Simulation summary

Calculations on tetragonal RbAgCl2 in P4/mmm with GGA-PBEsol yield a volume of 27.0 Å³ per atom.